{"formula": "Ag2LiF4", "sg": "I-4, #82", "xc": "HSE06", "calculated least direct gap [eV]": 2.02, "density [g/cm³]": 4.58}